Q: What does HSE06 (partly with r2SCAN force constants) + T-matrix and Boltzmann transport give for Li on the C site (LiC) in 4H-carborundum (space group P63mc) (4H structure, lithium shifted off the quasicubic carbon site to an interstitial-like position next to the vacancy, 1×10²⁰ defects per cm³ in the -1 charge state, ignoring scattering by free carriers) (remark: the same calculation in r2SCAN missed its lab check on dopants that give free carriers; the defect's scattering is probably a little low; from a small supercell, whose images affect the defect strongly)?
A: The in-plane (⊥ c) lattice thermal conductivity at room temperature is 219 W/m-K and the lattice contribution to the thermal conductivity in the c direction at room temperature is 194 W/m-K.